crystal, case, functional, remark, result
amorphous oxide of Ga and Zn in the atomic ratio 1:1, "Ga atom (bonded to 4 O; 3.42 Å from the defect) at interstitial H (charge -1; as a hydroxyl; nearest metals Zn at 2.4 Å, Zn at 2.4 Å, Zn at 2.6 Å, Zn at 2.7 Å and Zn at 3.2 Å)", HSE06 on r2SCAN geometries, such values missed their lab check; a learned potential made the glass; metals trap two of the electrons; includes a lasting rearrangement of the glass, C_Q(⁷¹Ga) 16.7 MHz
amorphous In-Ga oxide (In:Ga = 1:2), "Ga atom (bonded to 5 O; 2.91 Å from the defect) at an O vacancy holding two H (charge +2; as one H on metal and a hydroxyl; the missing O was bonded to 2 In and 1 Ga; nearest metals Ga at 1.9 Å, In at 2.3 Å, In at 2.4 Å, In at 3.4 Å and Ga at 3.5 Å)", DFT-r2SCAN, "such values missed their lab check; a learned potential made the glass; includes a lasting rearrangement of the glass; the sign means little, as η is near 1", C_Q(⁷¹Ga) 19.3 MHz; asymmetry ηQ of the quadrupole coupling tensor 1
amorphous oxide of In and Ga in the atomic ratio 1:5, "Ga atom (bonded to 4 O; to 5 O without the defect; 2.06 Å from the defect) at an O vacancy (charge +2; the missing O was bonded to 3 Ga; nearest metals Ga at 2.1 Å, Ga at 2.4 Å, Ga at 3.0 Å, Ga at 3.1 Å and Ga at 3.6 Å)", LAK on r2SCAN geometries, such values missed their lab check; a learned potential made the glass; includes a lasting rearrangement of the glass, C_Q(⁷¹Ga) -24.9 MHz
amorphous oxide of Ga and Zn in the atomic ratio 5:1, "Ga atom (bonded to 5 O; 3.67 Å from the defect) at an O vacancy holding one H (charge +1; as H on metal; the missing O was bonded to 3 Ga; nearest metals Ga at 1.6 Å, Ga at 1.9 Å, Ga at 2.3 Å, Ga at 3.2 Å and Ga at 3.6 Å)", DFT-r2SCAN, such values missed their lab check; a learned potential made the glass; includes a lasting rearrangement of the glass, C_Q(⁷¹Ga) 13.8 MHz; asymmetry ηQ of the quadrupole coupling tensor 0.40
amorphous InGaZnO_x (In/Ga/Zn molar ratio 1/2/1), "Ga atom (bonded to 4 O at 1.80 to 1.95 Å), sample 7, generated by quenching, no defect introduced", DFT-r2SCAN, such values missed their lab check; a learned potential made the glass, C_Q(⁷¹Ga) -20.5 MHz; asymmetry ηQ of the quadrupole coupling tensor 0.69
amorphous In-Ga oxide (In:Ga = 3:1), "Ga atom (bonded to 4 O; 2.31 Å from the defect) at interstitial H (charge -1; as a hydroxyl; nearest metals Ga at 2.3 Å, In at 2.7 Å, In at 2.8 Å, In at 2.9 Å and In at 3.1 Å)", DFT-r2SCAN, "such values missed their lab check; a learned potential made the glass; metals trap two of the electrons, and in HSE06 such forms are almost never as stable as charge +1; includes a lasting rearrangement of the glass", C_Q(⁷¹Ga) -20.8 MHz; asymmetry ηQ of the quadrupole coupling tensor 0.66
"InGaZnO4 (amorphous, quench rate = 3 K/ps)", "Ga atom (bonded to 4 O; 3.42 Å from the defect) at an O vacancy (charge 0; the missing O was bonded to 2 In and 2 Zn; nearest metals In at 1.9 Å, In at 1.9 Å, Zn at 2.2 Å, Zn at 2.3 Å and Ga at 3.4 Å)", HSE06 on r2SCAN geometries, such values missed their lab check; a learned potential made the glass, C_Q(⁷¹Ga) -16.6 MHz
amorphous oxide of In and Ga in the atomic ratio 1:1, "Ga atom (bonded to 4 O; 2.35 Å from the defect) at an O vacancy (charge 0; the missing O was bonded to 3 Ga; nearest metals Ga at 1.4 Å, Ga at 1.9 Å, Ga at 2.3 Å, In at 3.4 Å and Ga at 3.7 Å)", HSE06 on r2SCAN geometries, such values missed their lab check; a learned potential made the glass, C_Q(⁷¹Ga) 19.2 MHz
amorphous InGaZnO_x (In/Ga/Zn molar ratio 1/4/1), "Ga atom (bonded to 4 O; 3.81 Å from the defect) at an O vacancy (charge +2; the missing O was bonded to 1 In, 2 Ga and 1 Zn; nearest metals In at 2.4 Å, Ga at 2.5 Å, Zn at 2.7 Å, Ga at 2.8 Å and Zn at 3.2 Å)", HSE06 on r2SCAN geometries, such values missed their lab check; a learned potential made the glass; includes a lasting rearrangement of the glass, C_Q(⁷¹Ga) 4.7 MHz
Ga2O3 (amorphous), "Ga atom (bonded to 6 O at 1.91 to 2.10 Å), sample 5, generated by quenching, no defect introduced", HSE06 on r2SCAN geometries, such values missed their lab check; a learned potential made the glass, C_Q(⁷¹Ga) 8.9 MHz
amorphous oxide of Ga and Zn in the atomic ratio 2:1, "Ga atom (bonded to 5 O at 1.85 to 2.11 Å), sample 5, generated by quenching, no defect introduced", HSE06 on r2SCAN geometries, such values missed their lab check; a learned potential made the glass, C_Q(⁷¹Ga) -21.9 MHz
amorphous InGaZnO_x (In/Ga/Zn molar ratio 1/3/6), "Ga atom (bonded to 4 O; 3.12 Å from the defect) at interstitial H (charge -1; as H on metal; nearest metals Zn at 1.6 Å, In at 2.2 Å, Zn at 2.6 Å, Ga at 2.7 Å and Ga at 3.1 Å)", HSE06 on r2SCAN geometries, such values missed their lab check; a learned potential made the glass; usually not the lowest form at this charge; includes a lasting rearrangement of the glass, C_Q(⁷¹Ga) -13.0 MHz
amorphous InGaZnO_x (In/Ga/Zn molar ratio 1/1/2), "Ga atom (bonded to 4 O; to 5 O without the defect; 2.48 Å from the defect) at an O vacancy (charge 0; the missing O was bonded to 1 In, 1 Ga and 2 Zn; nearest metals Zn at 1.8 Å, In at 1.9 Å, Zn at 1.9 Å, Ga at 2.5 Å and Zn at 3.4 Å)", DFT-r2SCAN, such values missed their lab check; a learned potential made the glass, C_Q(⁷¹Ga) -18.5 MHz; asymmetry ηQ of the quadrupole coupling tensor 0.75
amorphous InGaZnO_x (In/Ga/Zn molar ratio 3/2/1), "Ga atom (bonded to 5 O; 3.55 Å from the defect) at interstitial H (charge -1; as H on metal; nearest metals Zn at 1.7 Å, Zn at 1.8 Å, Ga at 3.1 Å, Zn at 3.1 Å and Ga at 3.2 Å)", DFT-r2SCAN, such values missed their lab check; a learned potential made the glass; usually not the lowest form at this charge, C_Q(⁷¹Ga) -6.2 MHz; asymmetry ηQ of the quadrupole coupling tensor 0.76
amorphous InGaZnO_x (In/Ga/Zn molar ratio 3/1/2), "Ga atom (bonded to 4 O; to 5 O without the defect; 2.14 Å from the defect) at an O vacancy (charge +2; the missing O was bonded to 2 In, 1 Ga and 1 Zn; nearest metals In at 2.0 Å, Ga at 2.1 Å, In at 2.6 Å, Zn at 2.8 Å and Zn at 3.2 Å)", DFT-r2SCAN, such values missed their lab check; a learned potential made the glass; includes a lasting rearrangement of the glass, C_Q(⁷¹Ga) 20.1 MHz; asymmetry ηQ of the quadrupole coupling tensor 0.74
amorphous oxide of Ga and Zn in the atomic ratio 1:2, "Ga atom (bonded to 5 O; 2.47 Å from the defect) at interstitial H (charge +1; as a hydroxyl; nearest metals Ga at 2.5 Å, Zn at 2.6 Å, Zn at 2.7 Å, Ga at 2.8 Å and Zn at 3.0 Å)", DFT-r2SCAN, "such values missed their lab check; a learned potential made the glass; includes a lasting rearrangement of the glass; the sign means little, as η is near 1", C_Q(⁷¹Ga) 10.7 MHz; asymmetry ηQ of the quadrupole coupling tensor 0.98
amorphous oxide of In and Ga in the atomic ratio 2:1, "Ga atom (bonded to 6 O; 2.79 Å from the defect) at interstitial H (charge +1; as a hydroxyl; nearest metals In at 2.5 Å, In at 2.6 Å, In at 2.8 Å, Ga at 2.8 Å and In at 3.1 Å)", HSE06 on r2SCAN geometries, such values missed their lab check; a learned potential made the glass, C_Q(⁷¹Ga) 8.7 MHz